Simulation summary

Task: estimate the DD-RSH-CAM with spin-orbit coupling result for the vanadium tungsten molybdenum oxide V2W8Mo2O35 in C2, No. 5.
Answer: calculated E_g 3.8 eV

Task: estimate the HSE result for the strontium iridium oxide Sr3IrO6 in R-3c, No. 167.
Answer: calculated E_g 2.3 eV

Q: What does HSE06+D3 give for Ti13P2S27 in P1, No. 1?
A: The calculated E_g is 0.3 eV.

Task: estimate the r²SCAN result for AlSi3C3N in Pmn21, No. 31.
Answer: calculated E_g 1.8 eV

Task: estimate the DD-r2SCANH with spin-orbit coupling result for the magnesium zirconium sulfide MgZrS3 in C2/m, No. 12.
Answer: calculated E_g 2.3 eV

Task: estimate the HSE result for the silver cadmium aluminum telluride AgCd2AlTe4 in I-42m, No. 121.
Answer: calculated E_g 1.8 eV

Q: What does GGA-PBEsol give for MgPdIn in F-43m?
A: The calculated E_g is 0.0 eV.

Task: estimate the HSE result for NbTaHf2Ba3O12 in Cmmm, No. 65.
Answer: calculated E_g 4.2 eV